Computed values

| Formula | Space group | System | Method | Remark | Result |
|---|---|---|---|---|---|
| H adsorbed on clean Si(111)-2×2 (adatom and rest-atom structure), 11.7 atoms/nm² | - | reaction 1/2 H2(g) → H(surface), 1.53 nm² supercell | r2SCAN+rVV10 | this method missed its lab check on metals; a rebuilt layer, which a real surface needn't reach | coverage-averaged reaction energy, 0 → this coverage -0.72 eV; mean energy of reaction for raising the coverage from 10.4 per nm² to this value -0.15 eV |
| TaAs | I4₁md | freestanding 0.44-nm-diameter nanowire oriented along the [100] direction, 3-atom TaAs₂ repeat unit | RPBE on rescaled r2SCAN geometries | the relaxation wasn't fully converged | Fermi-level DOS per atom 0.710 states/(eV atom) |
| hydroxylated monoclinic HfO2(-111), with 2.3 terminal OH and 2.3 bridging OH per nm² | - | O atom (bonded to H and C; donating an H bond to O) of intact adsorbed tBuCOOH, coverage 0.76 per nm² | r2SCAN+rVV10 | at best metastable, as a reacted form is lower | O-H bond distance 1.09 Å; O-C bond distance 1.28 Å; H···A contact length of the donated hydrogen bond (A = O) 1.35 Å; height above the topmost non-hydrogen atom of the adsorbate-free surface 1.7 Å |
| bare Cu(111) surface | - | reaction HfCl4 → HfCl3* + Cl* at a full inhibitor layer of butyl(dimethylamino)dimethylsilane (bound by SiMe2(nBu)(NMe2) → SiC8H20N* + ½ H2; 1.3 per nm²), surface cell area 1.48 nm² | rev-vdW-DF2//r2SCAN+rVV10 | not checked against measurements; the top may be a constrained point on the way into the layer | ETS relative to the separated reactants -0.42 eV; change in transition-state energy due to the inhibitor (inhibited − uninhibited, most favorable site on each) 0.22 eV |